DFT results

crystal, method, result
"one Zn atom in Ir(111) (substitutional site, top surface layer)", rev-vdW-DF2, height of Zn relative to the top atomic plane of the clean surface 0.26 Å; Zn displacement from the ideal lattice site 0.26 Å; shortest d(Zn–Ir) 2.78 Å; net charge on zinc (Bader partitioning) 0.49 e; maximum host-atom displacement 0.04 Å
Zn in place of one Si atom 0.4 Å below the Si-terminated TaSi2(10-12) surface, rev-vdW-DF2, height of Zn relative to the top atomic plane of the clean surface -0.18 Å; Zn displacement from the ideal lattice site 0.23 Å; shortest d(Zn–Si) 2.62 Å; shortest d(Zn–Ta) 2.79 Å; net charge on zinc (Bader partitioning) -0.09 e; maximum host-atom displacement 0.11 Å
Zn in place of one Al atom 4.3 Å below the Al/Rh-terminated RhAl(110) surface, rev-vdW-DF2, height of Zn relative to the top atomic plane of the clean surface -4.32 Å; Zn displacement from the ideal lattice site 0.01 Å; shortest d(Zn–Rh) 2.58 Å; shortest d(Zn–Al) 2.97 Å; net charge on zinc (Bader partitioning) 0.38 e; maximum host-atom displacement 0.03 Å